Simulation summary

Task: estimate the DFT-r2SCAN result for tetragonal AgFr2SbBr2Cl4 [I4/mmm, tetragonal] (remark: without LO-TO splitting).
Answer: highest phonon wavenumber at q = 0 (without LO–TO splitting) 241 1/cm

Q: What does sX-LDA give for MnTlSn [I4mm]?
A: The calculated Eg is 0.00 eV.

Q: What does HSE12s give for tetragonal Ga2RhRu [P4/mmm, tetragonal] (on the lattice of RuRhAl2)?
A: The average DOS within approximately ±0.2 eV of the Fermi level is 0.192 states/eV per atom and the mean carrier speed at the Fermi energy is 11.00 10⁵ m/s.

Q: What does DFT (LDA) give for Ca3AlGaAs4 [C2] (remark: doubtful: it includes the strain energy of another functional's geometry)?
A: The ΔEf is -0.93 eV atom⁻¹.

Task: estimate the optB88-vdW result for tetragonal Pd2Nb3 [I4/mmm, tetragonal] (remark: doubtful: it includes the strain energy of another functional's geometry).
Answer: ΔEf -0.26 eV atom⁻¹

Q: What does DFT (LDA) give for tetragonal GeP [I4mm]?
A: The average DOS within approximately ±0.2 eV of the Fermi level is 0.211 states/eV per atom and the mean carrier speed at the Fermi energy is 14.56 10⁵ m/s.

Q: What does DFT-PBEsol give for rhombohedral KGeBi [R3m, rhombohedral] (remark: without LO-TO splitting)?
A: The highest phonon wavenumber at q = 0 (without LO–TO splitting) is 191 1/cm.

Q: What does DFT-r2SCAN give for orthorhombic dititanium oxide [Cmcm, orthorhombic]?
A: The λe-ph is 0.258 and the conduction-electron mean free path at 300 K is 6.795 nm.

Task: estimate the DFT-PBEsol result for Ti2Ir [I4/mcm].
Answer: average DOS within approximately ±0.2 eV of the Fermi level 1.381 states/eV per atom

Q: What does DFT-HSE06 give for rock-salt lanthanum monoxide?
A: The average DOS within approximately ±0.2 eV of the Fermi level is 0.405 states/eV per atom and the mean carrier speed at the Fermi energy is 8.894 10⁵ m/s.

Q: What does PBEsol+D4 give for KAlSbH [R3m]?
A: The lowest zone-centre optic mode frequency (negative when imaginary) is 89.57 1/cm, the average ε∞ is 7.016, the n∞ (orientational average) is 2.649 and the birefringence (ne − no) is -0.669.

Q: What does LDA+SOC give for hexagonal ScCaS2 [P63/mmc, hexagonal]?
A: The average DOS within approximately ±0.2 eV of the Fermi level is 0.441 states/eV per atom.